According to DD-r2SCAN, the V_B–Si_B pair in cubic boron arsenide (space group F-43m) (lowest formation energy configuration for each q) (remark: not checked against measurements) has a lowest eigenvalue of the elastic dipole tensor in charge state -2, with the Fermi level at the VBM (positive for lattice expansion) of 8.5 eV, an intermediate principal value of the force dipole tensor (elastic dipole, positive for dilation of the crystal) in the -2 charge state, E_F at the valence band top of 11.1 eV and a highest elastic dipole principal value for the defect with charge -2, Fermi level at the top of the valence band (expansion positive) of 11.4 eV.

At the ωB97M-V/SMD//B3LYP-D4 level, the third transition state in the aqueous cleavage of the Ge-Ge bond of Ge(GeH3)(OH)2-GeH3 (a cluster model of germanium) by HF2⁻ (6 further explicit waters, etchant at 1 mol/L, associative path; at this point: H transfer) shows an intrinsic atomic orbital partial charge on the central germanium atom of 1.37 e and an IAO charge on the leaving Ge of -0.18 e.

According to r2SCAN ΔSCF on r2SCAN+rVV10 geometries, a surface Cu atom (bonded to 9 Cu, and to O of the adsorbate; 0.1 Å above the adsorbate-free surface's top heavy atom; one of 2 alike) beside intact adsorbed Al(OMe)3 on uncovered (111) face of copper (areal coverage of 1.14 per square nanometer) (remark: its lab check passed, but had no case like this) has a Cu 2p3/2 binding energy (referenced to the Fermi level, calibrated to one measured line) of 932.45 eV, a XPS chemical shift of Cu 2p3/2 from the substrate component of -0.36 eV, an initial-state contribution to the Cu 2p3/2 core-level shift relative to the substrate peak of -0.30 eV and a final-state contribution to the Cu 2p3/2 core-level shift relative to the substrate peak of -0.06 eV.

At the HSE06-D3(BJ)//r2SCAN+rVV10 level, the etch step (*N)2(*NH)SiF + HF(g) + H2O(g) → (*N)2SiF2 + *NH2 + H2O(g) (HF breaking the Si-N back bond (to *NH), with H2O as the proton's relay) on a-Si3N4 surface model with 4.3 NH2 sites and 4.3 NH sites per nm² (1.16 nm² slab cell, reaction at the Si with starting bonds of 1.61 Å to F and 1.70, 1.78 and 1.82 Å to N, of which the 1.70 Å one is cleaved) (remark: not checked against measurements; one patch of a glass that a learned potential made; one site of one small amorphous model; the surface is metastable, as it has a lower form) shows an E_coads (both molecules before reaction, negative when bound) of -1.60 eV.

At the PBE0-D3(BJ) on r2SCAN+rVV10 geometries level, the reaction Si-CH3 + CH3OH → Si-OCH3 + CH4 of one molecule with one Si-CH3 bond in amorphous SiC:H dielectric whose H atomic fraction is 42% (represented by Si40C44H60) (for the bond with the lowest-energy transition state found) (remark: barely checked against measurements; the glass is a bond-switching model; probably about 0.2 eV too low, to judge by coupled cluster on molecules) shows a transition-state energy above the molecule's lowest state beside the bond of 1.59 eV.

At the r2SCAN+rVV10 + transition-state theory with a kT/h prefactor level, a singly coordinated O bonded to one Al near the a-Al2O3/monolayer MoS2 interface (0.9 Å into the amorphous Al2O3 from interface 2, total charge 0, reaction: O-H + H′2 → O-H′ + HH′) (remark: one path at one site in one model; not checked against measurements) shows a log10 of the ZPE-corrected forward rate constant in s⁻¹ at 125 °C of -10.8, a log10 of the ZPE-corrected forward rate constant in s⁻¹ at 400 °C of -0.9, a log10 of the backward rate constant in s⁻¹, including ZPE correction, at 125 °C of -10.8 and a log10 of the backward rate constant in s⁻¹, including ZPE correction, at 400 °C of -0.9.

At the ωB97M-V//r2SCAN+rVV10 level, the reaction O-H* + Ti(OEt)4 → O-Ti(OEt)3* + EtOH (first ligand exchange) on hydroxylated anatase TiO2(001) (4.7 terminal OH nm⁻²) (1.28 nm² simulation cell) (remark: not checked against measurements; other bonds change too; the path is probably at a poor site) shows a ΔE_rxn from the separated reactants to the separated products of -0.97 eV and an energy of desorption of the gaseous product of 0.61 eV.

According to HSE06, the oxygen interstitial (O_i) in the vicinity of the SiO2–4H-SiC(1-100) interface (depth of 0.1 Å in amorphous SiO2 from interface 2, 3 Si neighbor(s) in charge state +2, 2 Si neighbor(s) in charge state -2) (remark: one site in one model; the defect moves or rebonds away from this site; its depth differs with its charge) has a net spin polarization N↑ − N↓ in charge state +2 of 0.00 μB, a shortest interatomic distance from the O atom to a bonded neighbour, Si, charge state +2 of 1.770 Å and an IAO-based partial atomic charge on O at total charge +2 of -0.79 e.

According to BEEF-vdW on rev-vdW-DF2 geometries, an ordered monolayer of the thiol C12H23F3S (R-SH → RS* + ½ H2, R = 12,12,12-trifluorododecyl) on unfunctionalized RuAl(110) (coverage 3.99 molecules nm⁻², 1 per surface cell) (remark: not checked against measurements; r2SCAN+rVV10's magnetism here may be an artefact) has a reaction energy per molecule relative to the uncoated surface and gas-phase molecules (negative = favorable) of -2.67 eV and a substrate workfunction (WF) before SAM deposition of 4.91 eV.

According to r2SCAN on HSE06 geometries, the In_Ga–Be_Ga pair in gallium nitride (charge 0, spin 1/2, about C1 symmetry, nucleus: N with 3 Ga at 1.94 Å, with the most spin) has a ¹⁴N nuclear quadrupole coupling constant of 3.92 MHz and a net unpaired spin inside the atomic Voronoi polyhedron of 0.733 electrons.

At the ωB97M-V/C-PCM//B3LYP-D4 level, the wet-etch step in which aqueous OH⁻ breaks the Zr-O bond of the ZrO2 cluster model Zr(OH)F2-OZr(OH)3 (hydrolysis reaction, 3 additional explicit waters, etchant concentration 1 mol/L) (remark: this method missed its lab check; includes the metal's uptake of water; the metal may hold too few waters; forms with a further bridge, which can be much lower, were left out) shows a ΔG(separated reactants → reactant complex) at 25 °C of -221.0 kJ mol⁻¹, a ΔG‡ (Zr–O cleavage, 25 °C, vs. separated reactants) of -148.3 kJ mol⁻¹ and a G(product complex) − G(separated reactants) at 25 °C of -170.3 kJ mol⁻¹.

According to RPBE on rescaled r2SCAN geometries, mode I cleavage on (001) in palladium monosilicide (space group Pnma) (MnP type, b < a < c, stepped cleavage in a 6.56 × 6.56 Å cell at 116°) (remark: not checked against measurements) has a Griffith work of fracture after relaxation (both fracture surfaces together, lowest-energy structure identified by r2SCAN) of 1.98 J/m².

At the HSE06 level, Cl on O's site next to Ta on Zr's site in monoclinic ZrO2 (space group P21/c) (charge -1, spin 1/2, on the O site with 3 Zr at a mean 2.09 Å, about C1 symmetry, nucleus: O with 3 Zr at 2.08 to 2.27 Å and 1 Ta at 2.16 Å, 2.16 Å from the atom with the most spin) (remark: this charge is never the stable one) shows an isotropic ¹⁷O hyperfine constant A_iso of 0.31 MHz, an anisotropic part b of the ¹⁷O hyperfine interaction (A∥ = a_iso + 2b) of -4.29 MHz, a ¹⁷O quadrupole coupling constant of -1.87 MHz, an asymmetry of the EFG tensor of 0.50, a net unpaired spin inside the atomic Voronoi polyhedron of 0.040 electrons and a spin-up minus spin-down p occupation in the atom's PAW sphere of 0.009 electrons.

According to PBE0-D3(BJ), the gas-phase reaction SiH2(NEt2)2 + HF → SiH2F(NEt2) + HNEt2 has a size of the imaginary frequency along the reaction coordinate at the transition state of 321 1/cm.

At the HSE06+rVV10 on r2SCAN+rVV10 geometries level, Zr single atom + 2 V_Se2 (adjacent columns) in free-standing 1H-MoSe2 monolayer (remark: not checked against measurements; leaving the opening costs more) shows a through-sheet diffusion barrier from where the atom lands of 0.50 eV.

According to optB88-vdW//rev-vdW-DF2, Ta(CH3)3Cl2(ads) → Ta(CH3)2Cl2(ads) + CH3(ads) on TaSi2(10-12) (Si termination, Ta precoverage 17.7 nm⁻²) (periodic surface cell of 1.53 square nanometres) (remark: the same calculation in rev-vdW-DF2 missed its lab check on clean surfaces' barriers; the surface itself rearranges; it may split as it lands; the layer has a lower arrangement that the search missed; the saddle is mainly another motion than the bond's breaking) has an intrinsic activation energy of the surface step, from the adsorbed reactant of 0.44 eV.

According to DD-PBE0 on HSE06 geometries, the W_Hf–Sc_Hf pair in ordered Hf0.5Zr0.5O2 (space group Pc) (polar orthorhombic phase, Hf and Zr in alternate (001) planes, charge 0, spin 1/2, about C1 symmetry, nucleus: Zr with 7 O at 2.03 to 2.27 Å, 3.41 Å from the atom with the most spin) (remark: hardly checked against measurements for such a metal; the isotropic part is numerically unsure by about 3 MHz; the isotropic part lacks core polarization) has a ⁹¹Zr isotropic hyperfine coupling constant of -6.90 MHz.

At the rev-vdW-DF2 level, SiH3N(CH3)2 adsorbed on Si-terminated IrSi(011) (axes b < a < c) precovered with 2.5 CH2CHCH2 per nm² (periodic surface cell of 1.57 square nanometres) (remark: the layer rearranges into a higher form than its reference, and a lower one may exist; it may split as it lands) shows a minimum bond length from adsorbed-species nitrogen to surface silicon of 2.03 Å, a max. C-N bond length (adsorbate) of 1.50 Å, a nitrogen–silicon bond length in the adsorbate of 1.83 Å and a max. Si-H bond length (adsorbate) of 1.50 Å.

At the r2SCAN level, a Zn atom (bonded to 4 O; 3.01 Å from the defect) at interstitial H (charge -1; as H on metal; nearest metals In at 1.8 Å, Zn at 2.2 Å, Zn at 2.5 Å, In at 2.7 Å and In at 3.0 Å) in a-InZnO (In:Zn = 2:1) (remark: not checked against measurements; a learned potential made the glass; usually not the lowest form at this charge; includes a lasting rearrangement of the glass; without the cell's charged background, about 0.2 eV higher per unit of positive charge; with the core hole its sign may differ) shows an initial-state zinc 1s core-electron binding energy minus its mean value in the film without defects of 0.03 eV and an initial-state contribution to the Zn 1s binding energy shift, referenced to the same atom with no defect present of 0.03 eV.

At the HSE06 level, the V_O–Al_Ga pair in β-gallium(III) oxide (3 Ga around the O site (mean 1.91 Å) and 6 O around the Ga site (mean 2.00 Å), M = 1 μ_B for charge +1, 0 μ_B for charge 0, charge 0 in its metastable form) (remark: one charge is never the lowest (negative U); the pair isn't bound at some charges; such barriers missed their lab check, and real ones can be far lower) shows an E_b,n (classical, CC diagram, q = +1 before capture) of 0.01 eV and an E_b (Marcus), electron capture, q = +1 of 0.00 eV.

According to r2SCAN+rVV10, a Pt_Ge center in cristobalite-like germanium diselenide (space group I-42d) (remark: this charge state isn't settled) has a Bader charge of the Pt atom in charge state 0 of 0.08 e.

According to DLPNO-CCSD(T)/CBS//B3LYP-D4 plus ωB97M-V/SMD solvation, the oxidation of the Si-C bond in Si(OH)F2-CH3 (a low-k organosilicate cluster model) by HO2⁻ in aqueous solution (stepwise oxidation mechanism, 3 additional explicit waters, etchant concentration 1 mol/L) (remark: this method missed its lab check; the change with temperature is unreliable) has a log10 k (Eyring, per bond, k in s⁻¹, 80 °C, 1 M etchant) of -1.6.

According to r2SCAN on r2SCAN+rVV10 geometries, adsorbed atomic O on clean m-HfO2(-111) (areal coverage of 0.76 per square nanometer) has a change in vacuum level on adsorption (after minus before) of 0.07 eV.

According to finite-field PBEsol, those unreacted O-H bonds that were held in place (2 per cell) around the step Ga-O-H* + HfCl4 → Ga-O-HfCl3* + HCl (earlier: GaMe3 binds at O-H and loses Me as CH4, then H2O replaces the grafted group's Me with OH, releasing CH4 (twice)) on OH-terminated α-cristobalite SiO2(101) with 4.9 single Si-OH groups per nm² (slab model with a cell area of 1.6 nm²) (remark: not checked against measurements; another conformer than in r2SCAN+rVV10; each bond is taken as a local mode) has a total IR intensity of their stretching modes before the reaction step (electric field normal to the surface) of 187 km/mol.